Simulation summary

- ScIrAl (space group P-62m): r2SCAN meta-GGA magnetic moment per atom 0.00 μ_B/atom
- Cs2FeO(PO4) (space group Pmn2_1): r2SCAN+U atomic volume 20.7 Å³ per atom
- BaPdGaGe2 (space group I4mm): r2SCAN meta-GGA E_form -0.59 eV/atom
- α-ZrNI (space group Pmmn): vdW-DF3-opt2 atomic volume 24.1 Å³ per atom
- α-NaAlO2 (space group R-3m): evGW0 calculated E_gap 8.85 eV
- Rb3Ba2BiI4 (space group R-3m): r2SCAN meta-GGA ρ_calc 4.21 g/cc, energy above the lowest-energy combination of other phases 1 meV atom⁻¹, cohesive energy 3.04 eV/atom
- BaMn2S3 (space group Cmcm): r2SCAN meta-GGA magnetic moment per atom 0.00 μ_B/atom
- CuAc2O4 (space group I4/mmm): r2SCAN meta-GGA E_form -2.79 eV/atom
- maricite-type sodium manganese phosphate, element: Na: r2SCAN meta-GGA energy relative to competing phases after complete removal of sodium 14 meV atom⁻¹
- TlZrSe2 (space group P6_3/mmc), non-spin-polarized: r2SCAN meta-GGA ρ_calc 7.42 g/cc, cohesive energy 4.34 eV/atom, DOS at the Fermi level 0.87 per eV per atom
- RbICl2 (space group R-3m): r2SCAN+rVV10 atomic volume 32.1 Å³ per atom
- Ba3Sr2Fe3O12 (space group P1): r2SCAN+U calculated E_gap 1.24 eV